Computed values

HSE06 run on Ba2NiOsO6 (space group Fm-3m), N substituting for O, 1 in 24 (remark: doubtful: the cells may be in different spin or electronic states, so their differences needn't come from the stated change) finished: density of electronic states g(E) within roughly 0.4 eV on either side of the Fermi level = 0.019 states/eV per atom
PET-MAD-S 1.6 (machine-learned potential) run on monoclinic Ca2Pd6Ga (space group C2/m, no. 12) finished: lowest Γ-point phonon frequency excluding acoustic modes (imaginary reported as negative) = 68.74 cm-1
r2SCAN run on hexagonal NbSi2 finished: cell length a = 4.796 Å, c-axis length = 6.579 Å [measured: a = 4.8, c = 6.6 Å (hexagonal)]
r2SCAN run on orthorhombic Ti5Ge(010) slab (space group Cmmm, no. 65), 19.1 Å film finished: electron work function = 4.59 eV
MACE-MPA-0 (machine-learned potential) run on tetragonal Mn5Si (space group P4/mmm, no. 123) finished: C44 = 136.2 GPa, Poisson's ratio (Voigt–Reuss–Hill average) = 0.288, aggregate compressional wave velocity VP = 6.029 km s⁻¹, aggregate shear-wave velocity VS = 3.291 km s⁻¹, ΘD (elastic) = 493.8 K
PBEsol run on Nb4TeS5 (space group Cm) finished: D_calc = 6.004 g/cc, average nearest-neighbor distance = 2.489 Å, cell length a = 13.46 Å, unit-cell parameter b = 3.427 Å, c-axis length = 9.690 Å, β angle of the conventional unit cell = 125.3 °
MACE-MPA-0 (machine-learned potential) run on hexagonal KSrSb (space group P6_3/mmc, no. 194) finished: volume = 35.1 Å³/atom
HSE06 run on trigonal GaBAs2 (space group P3m1, no. 156), neutral V_As center (next to 1 B and 3 Ga), 36-atom cell, from the pure elements (remark: doubtful: it includes the strain energy of another functional's geometry) finished: E_form = 1.84 eV